Simulation summary

We ran HISS on interstitial C next to interstitial H in 4H-SiC (space group P63mc) (net spin 1 μB at charge 0 and 0 μB at charge -1, in a metastable form at charge -1) (remark: such values missed their lab check) and found that its lattice relaxation energy in charge state 0, starting from the relaxed structure of charge state -1 is 0.40 eV, its Huang–Rhys factor in charge state 0, starting from the geometry of charge state -1 is 4.5, its energy of the effective phonon mode at charge 0, 1D configuration coordinate for the 0/-1 transition is 81 meV, its lattice relaxation energy in charge state -1, starting from the relaxed structure of charge state 0 is 0.37 eV, its Huang–Rhys factor in charge state -1, starting from the geometry of charge state 0 is 4.3 and its energy of the effective phonon mode at charge -1, 1D configuration coordinate for the 0/-1 transition is 81 meV.

We ran HSE06 on a defect pair of a substitutional In dopant and a substitutional Ga dopant (In_Ge–Ga_Ge) in Ge (spin-polarized, total moment 1 μB at charge state -1 and 0 μB at charge state -2) (remark: the pair isn't bound at some charges; from an extrapolated curve; such values missed their lab check) and found that its lattice relaxation energy in charge state -1, starting from the relaxed structure of charge state -2 is 0.14 eV and its Huang–Rhys factor in charge state -1, starting from the geometry of charge state -2 is 9.0.

When a defect pair of an O-site vacancy and a W substitutional on Hf (V_O–W_Hf) in monoclinic HfO₂ (oxygen site having 3 hafnium neighbours, mean distance 2.08 Å, excess of spin-up over spin-down worth 2 μB at charge -2 and 1 μB at charge -3) is calculated with HISS (remark: the spin is unsure; such values missed their lab check), the lattice relaxation energy in charge state -2, starting from the relaxed structure of charge state -3 is 0.85 eV, the Huang–Rhys factor in charge state -2, starting from the geometry of charge state -3 is 24, the energy of the effective phonon mode at charge -2, 1D configuration coordinate for the -2/-3 transition is 28 meV, the lattice relaxation energy in charge state -3, starting from the relaxed structure of charge state -2 is 0.83 eV, the Huang–Rhys factor in charge state -3, starting from the geometry of charge state -2 is 23 and the energy of the effective phonon mode at charge -3, 1D configuration coordinate for the -2/-3 transition is 29 meV.

We ran r2SCAN on an As substitutional on Zn (As_Zn) in zinc oxide (ZnO) (spin-polarized, total moment 1 μB at charge state +2 and 0 μB at charge state +1) (remark: one charge is never the lowest (negative U); from an extrapolated curve; such values missed their lab check) and found that its lattice relaxation energy in charge state +2, starting from the relaxed structure of charge state +1 is 1.13 eV and its lattice relaxation energy in charge state +1, starting from the relaxed structure of charge state +2 is 1.04 eV.

We ran r2SCAN on Mg on Ga's site next to a vacancy of Ga in wurtzite GaN (space group P63mc) (net spin 2 μB at charge +2 and 1 μB at charge +1) (remark: the same atoms are lower as another defect; one charge would lose its carrier to a band; from an extrapolated curve; such values missed their lab check) and found that its lattice relaxation energy in charge state +2, starting from the relaxed structure of charge state +1 is 0.48 eV and its Huang–Rhys factor in charge state +2, starting from the geometry of charge state +1 is 12.

When a W substitutional on Ge (W_Ge) in tetragonal GeO₂ (spin-polarized, total moment 1 μB at charge state +1 and 2 μB at charge state 0) is calculated with r2SCAN (remark: one charge would lose its carrier to a band; from an extrapolated curve; such values missed their lab check), the lattice relaxation energy in charge state 0, starting from the relaxed structure of charge state +1 is 0.69 eV and the Huang–Rhys factor in charge state 0, starting from the geometry of charge state +1 is 8.5.

We ran HSE06 on the C self-interstitial (Cᵢ) in diamond (C) (net magnetization 1 μB (q = -1), 0 μB (q = -2), metastable geometry for q = -2) (remark: one charge would lose its carrier to a band; such values missed their lab check) and found that its lattice relaxation energy in charge state -1, starting from the relaxed structure of charge state -2 is 0.07 eV, its Huang–Rhys factor in charge state -1, starting from the geometry of charge state -2 is 0.91, its energy of the effective phonon mode at charge -1, 1D configuration coordinate for the -1/-2 transition is 74 meV, its lattice relaxation energy in charge state -2, starting from the relaxed structure of charge state -1 is 0.13 eV, its Huang–Rhys factor in charge state -2, starting from the geometry of charge state -1 is 1.7 and its energy of the effective phonon mode at charge -2, 1D configuration coordinate for the -1/-2 transition is 76 meV.

When a N substitutional on O (N_O) in θ-Al₂O₃ (space group C2/m, monoclinic) (oxygen site having 3 aluminum neighbours, mean distance 1.79 Å, excess of spin-up over spin-down worth 0 μB at charge +1 and 1 μB at charge 0) is calculated with r2SCAN (remark: from an extrapolated curve; such values missed their lab check), the lattice relaxation energy in charge state +1, starting from the relaxed structure of charge state 0 is 1.31 eV and the Huang–Rhys factor in charge state +1, starting from the geometry of charge state 0 is 17.

We ran r2SCAN on a defect pair of a Zn antisite on the Ga site and a N substitutional on O (Zn_Ga–N_O) in indium gallium zinc oxide (InGaZnO₄) (space group P2/m, monoclinic) (cation-ordered structure, O site coordinated by 2 Ga + 2 Zn, average distance 1.99 Å, total magnetic moment 2 μB for q = +2 and 1 μB for q = +1, metastable configuration for q = +1) (remark: one charge is never the lowest (negative U); from an extrapolated curve; such values missed their lab check) and found that its lattice relaxation energy in charge state +1, starting from the relaxed structure of charge state +2 is 1.23 eV and its Huang–Rhys factor in charge state +1, starting from the geometry of charge state +2 is 38.

We ran r2SCAN on a N substitutional on O (N_O) in baddeleyite (ZrO₂) (4-fold Zr-coordinated O site, mean distance 2.21 Å, total magnetic moment 1 μB for q = 0 and 0 μB for q = -1, metastable configuration for q = 0) (remark: one charge is never the lowest (negative U); from an extrapolated curve; such values missed their lab check) and found that its lattice relaxation energy in charge state 0, starting from the relaxed structure of charge state -1 is 0.90 eV and its Huang–Rhys factor in charge state 0, starting from the geometry of charge state -1 is 22.

We ran DD-r2SCAN on In on Si's site next to interstitial O in diamond cubic Si (space group Fd-3m) (net spin 1 μB at charge 0 and 0 μB at charge -1) (remark: the pair isn't bound at some charges; such values missed their lab check) and found that its lattice relaxation energy in charge state -1, starting from the relaxed structure of charge state 0 is 0.35 eV.

When N on O's site in anatase TiO2 (space group I41/amd) (net spin 0 μB at charge +5 and 1 μB at charge +4) is calculated with DD-r2SCAN (remark: it has rearranged away from the named sites; one charge is never the lowest (negative U); such values missed their lab check), the lattice relaxation energy in charge state +5, starting from the relaxed structure of charge state +4 is 1.54 eV, the Huang–Rhys factor in charge state +5, starting from the geometry of charge state +4 is 35, the energy of the effective phonon mode at charge +5, 1D configuration coordinate for the +5/+4 transition is 39 meV, the lattice relaxation energy in charge state +4, starting from the relaxed structure of charge state +5 is 1.51 eV, the Huang–Rhys factor in charge state +4, starting from the geometry of charge state +5 is 33 and the energy of the effective phonon mode at charge +4, 1D configuration coordinate for the +5/+4 transition is 42 meV.

We ran DD-r2SCAN on a defect pair of an O-site vacancy and a Sn substitutional on Ga (V_O–Sn_Ga) in β-Ga₂O₃ (Ga site with 4 O neighbours at a mean 1.84 Å and O site with 3 Ga neighbours at a mean 1.91 Å, magnetic moment 1 μ_B at q = +2 and 0 μ_B at q = +1, metastable configuration at q = +2) (remark: one charge is never the lowest (negative U); the pair isn't bound at some charges; such values missed their lab check) and found that its lattice relaxation energy in charge state +2, starting from the relaxed structure of charge state +1 is 1.03 eV, its Huang–Rhys factor in charge state +2, starting from the geometry of charge state +1 is 35, its energy of the effective phonon mode at charge +2, 1D configuration coordinate for the +2/+1 transition is 23 meV, its lattice relaxation energy in charge state +1, starting from the relaxed structure of charge state +2 is 1.12 eV, its Huang–Rhys factor in charge state +1, starting from the geometry of charge state +2 is 36 and its energy of the effective phonon mode at charge +1, 1D configuration coordinate for the +2/+1 transition is 25 meV.

We ran HSE06 on interstitial H in zinc-blende GaP (space group F-43m) (net spin 1 μB at charge 0 and 0 μB at charge -1, in a metastable form at charge 0) (remark: one charge is never the lowest (negative U); such values missed their lab check) and found that its lattice relaxation energy in charge state 0, starting from the relaxed structure of charge state -1 is 0.52 eV, its Huang–Rhys factor in charge state 0, starting from the geometry of charge state -1 is 30, its energy of the effective phonon mode at charge 0, 1D configuration coordinate for the 0/-1 transition is 17 meV, its lattice relaxation energy in charge state -1, starting from the relaxed structure of charge state 0 is 0.42 eV, its Huang–Rhys factor in charge state -1, starting from the geometry of charge state 0 is 20 and its energy of the effective phonon mode at charge -1, 1D configuration coordinate for the 0/-1 transition is 20 meV.

We ran DD-r2SCAN on a Ta substitutional on Hf (Ta_Hf) in ordered Hf₀.₅Zr₀.₅O₂ (space group Pc, monoclinic) (spin-polarized, total moment 1 μB at charge state 0 and 2 μB at charge state -1) (remark: such values missed their lab check) and found that its lattice relaxation energy in charge state 0, starting from the relaxed structure of charge state -1 is 0.89 eV, its Huang–Rhys factor in charge state 0, starting from the geometry of charge state -1 is 15, its energy of the effective phonon mode at charge 0, 1D configuration coordinate for the 0/-1 transition is 51 meV, its lattice relaxation energy in charge state -1, starting from the relaxed structure of charge state 0 is 0.79 eV, its Huang–Rhys factor in charge state -1, starting from the geometry of charge state 0 is 14 and its energy of the effective phonon mode at charge -1, 1D configuration coordinate for the 0/-1 transition is 48 meV.

We ran DD-r2SCAN on Rh on Mg's site in MgO (space group Fm-3m) (net spin 0 μB at charge +1 and 1 μB at charge 0) (remark: such values missed their lab check) and found that its lattice relaxation energy in charge state +1, starting from the relaxed structure of charge state 0 is 1.67 eV, its Huang–Rhys factor in charge state +1, starting from the geometry of charge state 0 is 23, its energy of the effective phonon mode at charge +1, 1D configuration coordinate for the +1/0 transition is 69 meV, its lattice relaxation energy in charge state 0, starting from the relaxed structure of charge state +1 is 1.80 eV, its Huang–Rhys factor in charge state 0, starting from the geometry of charge state +1 is 25 and its energy of the effective phonon mode at charge 0, 1D configuration coordinate for the +1/0 transition is 67 meV.